Simulation summary

| crystal | symmetry | case | functional | remark | substitution energy E_sub [eV] |
|---|---|---|---|---|---|
| SrZn5 | P6/mmm, No. 191 | Zn-site Al (6-fold site), sublattice concentration 1/30 | r²SCAN+SOC | doubtful: it includes the strain energy of another functional's geometry | 0.04 |